Simulation summary

According to DFT-HSE06, an As interstitial defect (As(i)) in ferroelectric orthorhombic hafnium oxide (remark: a lower state may be missing; the host's gap may be too narrow; this method missed its lab check) has a transition level ε(-/+) measured from the VBM of 3.73 eV and a transition level ε(-/+) measured down from the CBM of 2.35 eV.

According to DFT-r2SCAN, an O atom (bonded to 4 In; 3.18 Å from the defect) at an O vacancy holding two H (charge +2; as one H on metal and a hydroxyl; the missing O was bonded to 4 In; nearest metals In at 2.1 Å, In at 2.2 Å, In at 2.3 Å, In at 2.7 Å and In at 3.6 Å) in amorphous In-Ga-Zn-O (In:Ga:Zn = 4:1:1) (remark: such values missed their lab check; a learned potential made the glass; includes a lasting rearrangement of the glass) has a NQCC C_Q for ¹⁷O of -2.47 MHz and a quadrupole asymmetry parameter η of 0.79.

According to DFT (LDA), Fe-substituted Pbca ZrO2 (antipolar orthorhombic), Fe/(all cations) = 18.8%, compensating O vacancy site fraction = 4.69% (unstressed, disorder represented by a single Zr26Fe6O61 quasirandom cell) (remark: not checked against measurements) has a total energy relative to the ferroelectric orthorhombic phase (Pca21) of -12.0 meV per formula unit.

According to optB86b-vdW, multilayer MoS2 (layers: 5, stacking: AbA BcB AbA CaC AbA) (stacking listed bottom to top, anions in uppercase) (remark: not checked against measurements) has a cell parameter a (kept at the isolated-layer value) of 3.161 Å, an interlayer adhesion energy per interface of 25.23 meV/Å^2, a potential step (top vacuum minus bottom vacuum) of 0.2 mV and an OOP 2D polarization (positive when pointing up) of 0.002 pC/m.